DFT results

Crystal & Case & Functional & Remark & Result \\
\hline
HfO$_{2}$ (polar orthorhombic, No. 29) doped with Y and V on 9.38% and 9.38% of the cation sites respectively & fully relaxed, one Hf$_{26}$Y$_{3}$V$_{3}$O$_{64}$ SQS, uniform switching through the tetragonal P4_2/nmc structure & HSE06 on r²SCAN+rVV10 geometries & - & theoretical bandgap energy (at the transition state) 3.62 eV \\
TiO$_{2}$/SnO$_{2}$ superlattice (anatase structure, (100) orientation) & 2 and 2 cation planes in turn, stress-free, space group Pmna & LDA & not checked against measurements & theoretical bandgap energy 3.08 eV \\